YAgSe2 in C2/m, +3% biaxial strain in the (100) plane | r2SCAN | harmonic average of the effective mass of holes over crystal directions: 0.722 mₑ | total energy per atom referenced to zero strain: 11.98 meV atom⁻¹ | mean in-plane stress σ∥ (positive = tensile): 2.395 GPa
CsSbF4 in C2 | LDA (remark: doubtful) | harmonic average of the effective mass of holes over crystal directions: 5.033 mₑ
MnNb2O6 in P42/mnm | r²SCAN+rVV10 (remark: doubtful) | harmonic average of the effective mass of holes over crystal directions: 1.423 mₑ
Rb2CaBr4 in I4/mmm | rMS-RPBEl | harmonic average of the effective mass of holes over crystal directions: 2.718 mₑ
Ga2S3 in Cm, -0.8% [001] uniaxial strain | GLLB-SC (remark: doubtful) | harmonic average of the effective mass of holes over crystal directions: 1.192 mₑ
C4H3N3 in Pc, +3% [001] uniaxial strain | r²SCAN+D3(BJ) (remark: doubtful) | harmonic average of the effective mass of holes over crystal directions: 5.177 mₑ
CaTl2MoWO8 in R3m | GAM | harmonic average of the effective mass of holes over crystal directions: 1.313 mₑ
KLi2LaBr6 in R3 | HSE06 (remark: doubtful) | harmonic average of the effective mass of holes over crystal directions: 3.017 mₑ